Calculated properties

Calculations on tetragonal CaGa4 in I4/mmm (on the lattice of BaGa4) with HSE06 hybrid DFT yield a density of states within about 0.2 eV of the Fermi level of 0.214 states/eV per atom.
With rev-vdW-DF2, we obtain for hexagonal Hf4GaSnN2 in P-6m2 a density of states within about 0.2 eV of the Fermi level of 0.398 states/eV per atom.
Calculations on cubic Ta3In in Pm-3n with r2SCAN+SOC yield a density of states within about 0.2 eV of the Fermi level of 1.401 states/eV per atom and an energy relative to the P4/mmm structure of 76.58 meV/atom.
With DFT (PBEsol), we obtain for orthorhombic Cd4SnS3Se2 in Imm2 (on the lattice of Pb4SnS3Se2) a density of states within about 0.2 eV of the Fermi level of 0.077 states/eV per atom.
With vdW-DF-C09, we obtain for hexagonal Mg3Rh2PdIn3 in P-62m a density of states within about 0.2 eV of the Fermi level of 0.464 states/eV per atom.
Calculations on tetragonal PdAu2InSb2 in P-4m2 with DFT (PBEsol) yield a density of states within about 0.2 eV of the Fermi level of 0.470 states/eV per atom, a Drude plasma energy (mean over directions) of 4.335 eV, a Drude plasma energy (in the basal plane) of 4.426 eV, a Drude plasma energy (along c) of 4.148 eV, a resistivity times mean free path, ρλ (mean over directions) of 17.78 10⁻¹⁶ Ω m² and a resistivity times mean free path, ρλ (in the basal plane) of 16.92 10⁻¹⁶ Ω m².
Calculations on orthorhombic Pd2B in Pnnm (-1% uniaxial strain along [001]) with MN15-L yield a density of states within about 0.2 eV of the Fermi level of 0.249 states/eV per atom.
With DFT-LDA, we obtain for tetragonal W2ZnSi3 in P4mm a density of states within about 0.2 eV of the Fermi level of 0.625 states/eV per atom.
With LAK, we obtain for tetragonal VMnGa in I4mm (+0.75% uniaxial strain along [001]) a density of states within about 0.2 eV of the Fermi level of 0.913 states/eV per atom, a mean Fermi velocity of 2.569 10⁵ m/s, an energy relative to the unstrained cell of 0.350 meV/atom and a uniaxial stress, positive in tension of 1.444 GPa.
Calculations on orthorhombic Hf2AlSi2 in Immm with r2SCAN+SOC yield a density of states within about 0.2 eV of the Fermi level of 0.380 states/eV per atom.
Calculations on HfTiGe2 in R-3m with TPSS yield a density of states within about 0.2 eV of the Fermi level of 0.275 states/eV per atom and a mean Fermi velocity of 4.103 10⁵ m/s.
With vdW-DF-cx, we obtain for orthorhombic Ta3Pd in Cmmm a density of states within about 0.2 eV of the Fermi level of 0.930 states/eV per atom and a mean Fermi velocity of 4.172 10⁵ m/s.